Simulation summary

r2SCAN gives a Ta substitutional on Hf neighboring H in an interstitial position in polar orthorhombic HfO2 (space group Pca2_1) (defect charge -2, C1 point symmetry) a bond length H-Ta (at the defect) of 1.778 Å and a net spin moment of 0 μB.